Q: What does transition-state theory on r2SCAN+rVV10 give for the reaction Cl* + SiH4 → H* + SiH3Cl on dimerized (100) face of Si0.5Ge0.5 (2×1 reconstruction, every dimer atom singly Cl-terminated) (1.22 nm² cell, gas at 10 Pa) (remark: this method missed its lab check on sticking probabilities; one random arrangement of the alloy)?
A: The lg(r_net / s⁻¹) per site, competing pathways excluded, T = 150 °C is -13.0, the lg(r_net / s⁻¹) per site, competing pathways excluded, T = 250 °C is -10.1, the lg(r_net / s⁻¹) per site, competing pathways excluded, T = 350 °C is -8.2 and the lg(r_net / s⁻¹) per site, competing pathways excluded, T = 450 °C is -6.7.

Task: estimate the HSE06 result for a niobium substitutional (NbC) in cubic diamond (C) (charge -1, 2 unpaired electrons) (remark: from a small supercell, whose images affect the defect strongly).
Answer: on-site IFC of Nb (isotropic) 39.9 eV/Å²

Task: estimate the RPBE//rev-vdW-DF2 result for dissociation of adsorbed Ir(CH2CCH2) into Ir* and CH2CCH2* on Ir(211).
Answer: activation energy (E_a) relative to the adsorbed reactant state 0.89 eV

Task: estimate the r2SCAN result for an H atom (of a hydroxyl; nearest O at 0.979 and 1.89 Å; its O has Zn at 2.02 Å (which has 5 O), Zn at 2.08 Å (4 O), In at 2.39 Å (6 O)) at interstitial H (charge +1; as a hydroxyl; nearest metals Zn at 2.4 Å, Zn at 2.5 Å, Zn at 2.5 Å, In at 2.7 Å and Ga at 2.9 Å) in InGaZnO4 in the amorphous state (remark: such values missed their lab check, which had only other elements; a learned potential made the glass).
Answer: ²H quadrupole coupling constant C_Q 0.250 MHz and quadrupolar asymmetry 0.04

Q: What does PBE0-D3(BJ) give for gaseous InCl3(OH2)?
A: The permanent dipole moment is 4.02 D, the HOMO energy, E_HOMO is -8.99 eV, the computed frontier orbital energy gap is 6.83 eV, the zero-point correction is 74.2 kJ mol⁻¹, the S° at T = 298 K is 404 J/(mol K) and the wavenumber of the strongest IR-active mode in the harmonic approximation is 489 cm⁻¹.

Task: estimate the HSE06 on r2SCAN geometries result for shear displacement of 1/3[2-1-10] across the (0001) slip plane in BeO in P63mc, no. 186 (in the shuffle set) (remark: not checked against measurements).
Answer: unstable stacking energy, atoms relaxed laterally as well as along the fault normal 2741 mJ/m²

Q: What does scalar-relativistic r2SCAN give for the S–Hg pair (neutral atoms, isolated) (lowest electronic state found)?
A: The HOMO energy at 0.3 Å is -3.69 eV, the HOMO energy at 0.35 Å is -3.35 eV, the HOMO energy at 0.4 Å is -3.03 eV, the HOMO energy at 0.45 Å is -2.81 eV, the HOMO energy at 0.5 Å is -2.63 eV and the HOMO energy at 0.6 Å is -2.57 eV.

Q: What does ωB97X-D3(BJ) give for gaseous HCOCl⁻ (doublet, in loosely held pieces, anion of: formyl chloride)?
A: The zero-point energy correction is 0.390 eV.

Task: estimate the r2SCAN on r2SCAN+rVV10 geometries result for a surface Cu atom (bonded to 9 Cu, and to Mo of the adsorbate; level with the adsorbate-free surface's top heavy atom; one of 2 alike) beside the adsorbed product of the step Mo(CO)6 → Mo(CO)5* + CO* on clean (111) surface of copper (coverage 1.14 per nm²) (remark: the product may have lower forms).
Answer: initial-state Bader charge of Cu (no core hole) -0.06 e and Q_Bader of Cu (final state, incl. core-hole charge) 0.44 e

Task: estimate the r2SCAN+rVV10 result for the reaction C4H4N* + H2O → pyrrole + OH* at a full inhibitor layer of pyrrole (bound by pyrrole + OH* → C4H4N* + H2O; 3.3 per nm²) on amorphous HfO2 with 6.7×10¹⁴ OH/cm² (1.19 nm² cell) (remark: one patch of a glass that a learned potential made).
Answer: d_TS(H–N) of the bond formed in the reaction 1.41 Å, d_TS(O–Hf) of the bond formed in the reaction 2.16 Å, O–H separation at the saddle point for the bond that breaks 1.11 Å, N–Hf separation at the saddle point for the bond that breaks 2.57 Å, lower limit of the transition-state imaginary frequency 546 cm⁻¹ and zero-point vibrational energy (ZPVE) correction to the transition-state energy vs separated reactants 0.02 eV

Q: What does ωB97M-V//ωB97X-D3(BJ) give for gaseous IrO2I2 (name: diiododioxoiridium)?
A: The ΔE for cation relaxation from the neutral equilibrium structure to a rearranged structure is -0.69 eV and the anion relaxation energy (E_relaxed − E_neutral geometry) is -1.08 eV.

Q: What does ωB97M-V/SMD//B3LYP-D4 give for aqueous-phase scission of the silicon–nitrogen bond in Si(CH3)3-NHSiH3 (a molecular model for SiCN) by the HF2⁻ ion (3 further explicit waters, etchant at 1 mol/L, associative path) (remark: this method missed its lab check; the change with temperature is unreliable; ωB97M-V's Si-N barriers are far below those from measured etch rates)?
A: The maximum Gibbs energy rise from the reactants or any minimum to a later transition state at 80 °C is 86.2 kJ mol⁻¹ and the log10 of the Eyring rate constant per bond (s⁻¹) at 80 °C and 1 M etchant is 0.1.

Q: What does RPBE on rescaled r2SCAN geometries give for an isolated [111] wire in vacuum, 2.11 nm in diameter, of Mo in Im-3m, no. 229 (61 atoms per repeat, 300 K, current along the wire) (remark: not checked against measurements; the k-mesh may miscount a channel)?
A: The ballistic Landauer conductance at μ − E_F = -0.2 eV is 51.4 G₀, the ballistic Landauer conductance at μ − E_F = -0.1 eV is 48.1 G₀, the ballistic Landauer conductance at μ − E_F = +0.1 eV is 61.4 G₀ and the ballistic Landauer conductance at μ − E_F = +0.2 eV is 66.7 G₀.

Q: What does r2SCAN+rVV10 on rescaled rev-vdW-DF2 geometries give for subsurface O_i in NbSi2(10-12) (Si termination) (1.0 O atoms/nm², most stable site up to 2.15 Å deep) (remark: the same calculation in rev-vdW-DF2 missed its lab check on pure metals)?
A: The absorption energy (μ_O = E(H2O) − E(H2), gas-phase references, exothermic negative) is 0.61 eV and the relative energy vs. surface O is 2.21 eV.

Task: estimate the HSE06 (relaxed in HSE06) result for the +2 charge state of the peroxide created when holes self-trap in amorphous Ga2O3 (on atoms within a few Å of an O site at the top of the valence band, originally bonded to Ga at 1.84 Å, Ga at 1.92 Å, Ga at 2.11 Å) (remark: a learned potential made the glass; not checked against measurements, and a related check on crystals missed; one site in one model; a lower form of another sort isn't counted).
Answer: effective correlation energy U -0.97 eV

Task: estimate the ωB97M-V/SMD//B3LYP-D4 result for the second transition state in the aqueous cleavage of the Si-H bond of SiH(GeH3)2-H (a cluster model of SiGe) by HF (3 further explicit waters, etchant at 1 mol/L, associative path; at this point: Si-H breaks and H transfer).
Answer: bond order (Wiberg) of the Si–H linkage to the departing fragment 0.40, IAO-derived charge of the silicon center 0.67 e and IAO charge on the leaving H -0.29 e